Computed values

a free-standing fluorite (Fm-3m) CeO2(111) slab with 5 cation layers (1 × (2 N replacing 3 O) per surface in a 51 Å² cell) was studied in one-shot HSE06 on r2SCAN+rVV10 orbitals and geometries (remark: this method missed its lab check; the k-mesh can miss a band edge), where its ionization energy from the bulk VBM averaged over both surfaces equals 6.25 eV.
a free-standing (100) slab of antipolar orthorhombic (Pbca) Hf0.5Zr0.5O2 with 6 cation layers (2 HCl adsorbed on each side of the slab per 27 Å² cell, Hf and Zr on alternating planes, indexed to a 10.0 × 5.2 × 5.1 Å bulk cell) was studied in r2SCAN+rVV10 (remark: not checked against measurements; sensitive to the arrangement of H; the k-mesh can miss a band edge), where its energy from the valence band maximum to the vacuum level (average of both surfaces) equals 8.05 eV, its EA (average of both surfaces) equals 4.29 eV and its calculated band-gap energy (counting any surface states) equals 3.8 eV.
Within r2SCAN+rVV10, a free-standing (001) film of 6 cation layers cut from polar orthorhombic (Pca21) ZrO2 (polar axis c, 1×2 cell, with 2 × (OH⁻ added on the positive face and H⁺ added on the negative face), doped with 2 Nd for Zr and 1 O vacancy per 53 Å² cell, dopants in the outermost cation layer at the polarization's positive face) (remark: not checked against measurements; includes a lasting rearrangement of the host; sensitive to the arrangement of H; the k-mesh can miss a band edge; 4f levels left out) is found to have an ionization energy at the positive polar face of 6.14 eV, a VBM depth below the vacuum level of the negative polar face of 5.51 eV, an EA (positive polar face) of 2.33 eV, an E_vac − E_CBM at the negative polar face of 1.70 eV and a calculated band-gap energy (counting any surface states) of 3.8 eV.
an unsupported (101) nanosheet comprising 6 cationic layers of t-Hf0.5Zr0.5O2 (P42/nmc) (indexed on a 3.6 × 3.6 × 5.2 Å cell, Hf and Zr in alternate planes, with 2 H2O taken up on each face, doped with 2 Y for Hf and 1 O vacancy per 45 Å² cell, dopants in the middle layers) was studied in one-shot HSE06 on r2SCAN+rVV10 orbitals and geometries (remark: not checked against measurements; sensitive to the arrangement of H; the k-mesh can miss a band edge), where its IP (face with the higher vacuum level prior to doping) equals 7.67 eV, its ionization energy of the face with the lower pre-doping vacuum level equals 7.12 eV, its EA, face with the higher undoped vacuum level equals 2.19 eV, its EA on the side with the lower vacuum level before dopant incorporation equals 1.64 eV and its calculated band-gap energy (counting any surface states) equals 5.5 eV.
Within one-shot HSE06 on r2SCAN+rVV10 orbitals and geometries, a freestanding (110)-oriented rutile GeO2 (P42/mnm) film 4 cation layers thick ((2×1) cell, 2 NH3(ads)/36 Å² on each side) (remark: not checked against measurements; sensitive to the arrangement of H; the k-mesh can miss a band edge) is found to have an energy from the valence band maximum to the vacuum level (average of both surfaces) of 6.92 eV, an EA (average of both surfaces) of 2.62 eV and a calculated band-gap energy (counting any surface states) of 4.3 eV.
a freestanding (110)-oriented rutile SnO2 (P42/mnm) film 6 cation layers thick (bare 2×1 supercell of 43 Å² with 1 Ti substituting for Sn, dopants in cation layer 2 from the surface) was studied in r2SCAN+rVV10 (remark: not checked against measurements; the k-mesh can miss a band edge), where its ionisation energy at the face closer to the dopants equals 7.83 eV, its ionization potential on the side away from the dopants equals 7.67 eV, its dopant-side electron affinity equals 6.50 eV, its EA (far face) equals 6.34 eV and its calculated band-gap energy (counting any surface states) equals 1.3 eV.
a free-standing (111) slab of nonpolar orthorhombic (Pbcn) HfO2 with 5 cation layers (-1.5% biaxially strained bare slab, indexed to a 4.9 × 5.7 × 5.2 Å cell) was studied in r2SCAN+rVV10 (remark: not checked against measurements; it may have no barrier to the lower form; only metastable; the k-mesh can miss a band edge), where its ionization energy of the surface with the higher vacuum level equals 7.27 eV, its IP (surface with the lower vacuum level) equals 7.13 eV, its EA (higher-vacuum-level surface) equals 2.66 eV and its electron affinity relative to the lower of the film's two vacuum levels equals 2.51 eV.
Within one-shot HSE06 on r2SCAN+rVV10 orbitals and geometries, a freestanding ZrO2 membrane with (111) faces and 6 cation layers, derived from the polar oIII polymorph (Pca2_1) (polar axis c, with 1 × (OH⁻ added on the positive face and H⁺ added on the negative face), doped with 1 Si for Zr per 46 Å² cell, dopants in the outermost cation layer at the polarization's positive face) (remark: not checked against measurements; sensitive to the arrangement of H; the k-mesh can miss a band edge) is found to have an ionization energy at the positive polar face of 7.79 eV, a VBM depth below the vacuum level of the negative polar face of 7.06 eV, an EA (positive polar face) of 2.45 eV, an E_vac − E_CBM at the negative polar face of 1.72 eV and a calculated band-gap energy (counting any surface states) of 5.3 eV.
Within one-shot HSE06 on r2SCAN+rVV10 orbitals and geometries, a free-standing α-Al2O3(0001) slab (corundum, R-3c) with 7 cation layers (indexed on a 4.8 × 4.8 × 13.0 Å cell, 2×2 cell, bare, doped with 2 N for O and 1 O vacancy per 78 Å² cell, dopants in the outermost cation layer) (remark: not checked against measurements; the k-mesh can miss a band edge) is found to have an ionisation energy at the face closer to the dopants of 5.89 eV, an ionization potential on the side away from the dopants of 5.29 eV, a dopant-side electron affinity of 1.93 eV, an EA (far face) of 1.34 eV and a calculated band-gap energy (counting any surface states) of 4.0 eV.
an unsupported AlN(110) film (NaCl structure, Fm-3m, 10 cation layers) ((2×2) cell, 2 H2O(ads)/46 Å² on each side) was studied in r2SCAN+rVV10 (remark: the same calculation in HSE06 missed its lab check; sensitive to the arrangement of H; the k-mesh can miss a band edge), where its ionization energy from the bulk VBM averaged over both surfaces equals 3.90 eV.
Within r2SCAN+rVV10, a freestanding (110)-oriented rutile TiO2 (P42/mnm) film 6 cation layers thick (2x1 cell, bare film, Ba-doped at 1 Ti sites with 1 O vacancy, cell area 38 Å², dopants in the 2nd cation layer) (remark: not checked against measurements; the k-mesh can miss a band edge) is found to have an ionisation energy at the face closer to the dopants of 7.95 eV, an ionization potential on the side away from the dopants of 7.64 eV, a dopant-side electron affinity of 5.63 eV, an EA (far face) of 5.32 eV and a calculated band-gap energy (counting any surface states) of 2.3 eV.
Within one-shot HSE06 on r2SCAN+rVV10 orbitals and geometries, a freestanding Hf0.5Zr0.5O2 membrane with (001) faces and 6 cation layers, derived from the polar oIII polymorph (Pca2_1) (polar axis c, Hf and Zr in alternate planes, 1×2 cell, with 2 × (OH⁻ added on the positive face and H⁺ added on the negative face), doped with 1 La for Hf and 1 F for O per 53 Å² cell, dopants in the outermost cation layer at the polarization's positive face) (remark: not checked against measurements; sensitive to the arrangement of H; the k-mesh can miss a band edge) is found to have an ionization energy at the positive polar face of 7.57 eV, a VBM depth below the vacuum level of the negative polar face of 6.49 eV, an EA (positive polar face) of 2.39 eV, an E_vac − E_CBM at the negative polar face of 1.31 eV and a calculated band-gap energy (counting any surface states) of 5.2 eV.
Within one-shot HSE06 on r2SCAN+rVV10 orbitals and geometries, an unsupported (100) nanosheet comprising 8 cationic layers of t-ZrO2 (P42/nmc) ((a, b, c) = (3.6, 3.6, 5.2) Å for indexing, bare slab in a (2 × 1) simulation cell) (remark: this method missed its lab check; it may have no barrier to the lower form; only metastable; the k-mesh can miss a band edge) is found to have a bulk-based ionization potential (IP) of the surface with higher E_vac of 9.07 eV and an ionization energy from the bulk VBM at the surface with the lower vacuum level of 7.73 eV.
a free-standing (110) film of 6 cation layers cut from rutile (P42/mnm) SnO2 (2×1 cell, bare, doped with 2 N for O and 1 O vacancy per 43 Å² cell, dopants in the outermost cation layer) was studied in one-shot HSE06 on r2SCAN+rVV10 orbitals and geometries (remark: not checked against measurements; the k-mesh can miss a band edge), where its ionisation energy at the face closer to the dopants equals 7.29 eV, its ionization potential on the side away from the dopants equals 7.78 eV, its dopant-side electron affinity equals 5.79 eV, its EA (far face) equals 6.27 eV and its calculated band-gap energy (counting any surface states) equals 1.5 eV.
a freestanding ZrO2 membrane with (010) faces and 6 cation layers, derived from the polar oIII polymorph (Pca2_1) (c-polar, 2×1 surface cell (54 Å²), clean faces, 2 Al_Zr + 1 V_O, in the middle of the film) was studied in one-shot HSE06 on r2SCAN+rVV10 orbitals and geometries (remark: not checked against measurements; the doped film is only metastable; the k-mesh can miss a band edge), where its ionization energy of the surface with the higher vacuum level equals 8.84 eV, its IP (surface with the lower vacuum level) equals 8.80 eV, its EA (higher-vacuum-level surface) equals 3.90 eV, its electron affinity relative to the lower of the film's two vacuum levels equals 3.86 eV and its calculated band-gap energy (counting any surface states) equals 4.9 eV.
Within r2SCAN+rVV10, a free-standing (110) slab of zinc blende (F-43m) GaN, 10 cation layers thick (hkl for a 4.5 × 4.5 × 4.5 Å cell, 2×2 in-plane cell, +3 HF per face per 57 Å²) (remark: not checked against measurements; sensitive to the arrangement of H; the k-mesh can miss a band edge) is found to have an energy from the valence band maximum to the vacuum level (average of both surfaces) of 7.11 eV, an EA (average of both surfaces) of 5.14 eV and a calculated band-gap energy (counting any surface states) of 2.0 eV.